Computed values

[GGA-PBEsol] PbGe (P3m1): min. optical phonon freq. at Γ (imag. as negative) = 19.03 1/cm
[HSE] LiZn2ScSe4 (I-42m): calculated E_g^dir = 3.240 eV